{"compound": "PbSnS2", "space_group": "P2_1/m, #11", "method": "r2SCAN+rVV10", "shear modulus [GPa]": 20, "Young's modulus [GPa]": 50}
{"compound": "zircon-type HoCrO4", "method": "r2SCAN+U", "shear modulus [GPa]": 53, "Young's modulus [GPa]": 143}
{"compound": "Ba2AlSi", "space_group": "Amm2, #38", "method": "r2SCAN meta-GGA", "shear modulus [GPa]": 19, "Young's modulus [GPa]": 46}
{"compound": "Pd5InSe2", "space_group": "I4/mmm, #139", "method": "r2SCAN+rVV10", "shear modulus [GPa]": 30, "Young's modulus [GPa]": 78}
{"compound": "CuMg2GaS4", "space_group": "Pmn2_1, #31", "method": "r2SCAN+rVV10", "shear modulus [GPa]": 25, "Young's modulus [GPa]": 68}
{"compound": "Ag2HgGeTeS3", "space_group": "P1, #1", "method": "r2SCAN+rVV10", "shear modulus [GPa]": 14, "Young's modulus [GPa]": 38}
{"compound": "Ta4NbC4", "space_group": "I4/m", "method": "GGA-PBEsol", "shear modulus [GPa]": 184, "Young's modulus [GPa]": 456}
{"compound": "Cs15RbTa8I48", "space_group": "F-43m", "method": "r2SCAN+rVV10", "shear modulus [GPa]": 6, "Young's modulus [GPa]": 16}
{"compound": "SmMoO4Cl", "space_group": "C2/m, #12", "method": "r2SCAN+rVV10", "shear modulus [GPa]": 16, "Young's modulus [GPa]": 46}
{"compound": "Sc3MgRu2", "space_group": "P4/mmm", "method": "r2SCAN meta-GGA", "shear modulus [GPa]": 44, "Young's modulus [GPa]": 113}
{"compound": "α-Bi2O3", "space_group": "P21/c", "observed": "Bi2O3 (β (tetragonal)): Young's modulus = 90 GPa (490 nm film on fused quartz, (021) oriented, nanoindentation)", "method": "r2SCAN meta-GGA", "shear modulus [GPa]": 30, "Young's modulus [GPa]": 77}
{"compound": "NaTi4Te8", "space_group": "R-3m", "method": "r2SCAN+rVV10", "shear modulus [GPa]": 15, "Young's modulus [GPa]": 38}